{"compound": "hexagonal InTe", "space_group": "P6₃/mmc, No. 194", "system": "(10-10)-oriented surface, 11.2 Å film", "method": "MACE-MPA-0 (machine-learned potential)", "surface energy [J/m2]": 0.17}
{"compound": "NbTaSi2", "space_group": "Amm2", "system": "(010) surface, 9.8 Å film", "method": "DFT-PBE", "surface energy [J/m2]": 2.08}